DFT results

| crystal | space group | case | expt. | theory | remark | result |
|---|---|---|---|---|---|---|
| Ga8Ni3Dy3 (100) surface | Immm, No. 71 | NM calculation | - | r2SCAN meta-GGA | - | surface energy 1.40 J/m² |
| Ag3Ca5 | I4/mcm, No. 140 | - | - | r2SCAN meta-GGA | - | formation energy -0.26 eV per atom |
| Au3F8 | P21/c | - | - | r²SCAN+D4 | the magnetic order is undecided | largest atomic moment 0.57 μB; magnetisation 0.07 T; lead of parallel spins over the best other order 0.0 meV per magnetic atom |
| Y7BeIn8Te16 | C2 | - | - | r2SCAN meta-GGA | - | shear modulus 20 GPa; Young's modulus 49 GPa |
| Ni6Fe5Si | C2/m, No. 12 | - | - | r2SCAN meta-GGA | - | elongation of the equilibrium shape 1; flatness of the equilibrium shape 1.04; mean surface energy of the equilibrium shape 2.197 J/m²; formation energy of a 5 nm particle 0.030 eV per atom; sphericity of the equilibrium shape 0.93 |
| TiZnN2 (120) surface | Pna21, No. 33 | - | - | r²SCAN+rVV10 | - | surface energy 1.97 J/m² |
| InSb3Se6 | P21/m | - | - | G0W0 with spin-orbit coupling | - | computed band gap 0.71 eV |
| Sn3Ti2O10 (110) surface | Cmm2, No. 35 | - | - | r2SCAN meta-GGA | - | surface energy 1.23 J/m² |
| SrAgP | P63/mmc | - | - | r2SCAN meta-GGA | - | bulk modulus 62 GPa |
| CuGdO2 (01-12) surface | R-3m, No. 166 | - | - | r²SCAN+U | - | surface energy 0.74 J/m² |
| Ca3SnTe4 | R-3m | - | - | the study of doping limits (r²SCAN, against HSE06's band edges) | - | p-type doping limit above the valence-band top -0.35 eV; n-type doping limit below the conduction-band bottom 1.08 eV |
| IrSrO3 | Cmcm, No. 63 | neutral missing oxygen atom, O-rich regime | - | r2SCAN meta-GGA | - | formation energy 3.68 eV |
| NbZrSrBaO6 (110) surface | F-43m, No. 216 | - | - | r²SCAN+rVV10 | - | work function 2.75 eV |
| Rh2Mn4As3 | Amm2, No. 38 | - | - | r2SCAN meta-GGA | - | density 7.89 g/cm³; energy above competing phases 10 meV/atom; cohesive energy 4.07 eV/atom; states at Fermi level 0.38 per eV per atom |
| Mg15GeSe8S8 | Fmm2, No. 42 | - | - | r²SCANh | - | volume 24.6 Å³ per atom |
| rock-salt BaTe (100) surface | - | - | BaTe (cubic, Fm-3m): ionisation energy 4.8 eV (298 K, photoelectric threshold), electron affinity 1.43 eV (298 K) | band alignment in G0W0 (on r²SCAN's bands) | - | ionisation energy by G0W0 5.56 eV; electron affinity by G0W0 at the most stable face 2.53 eV |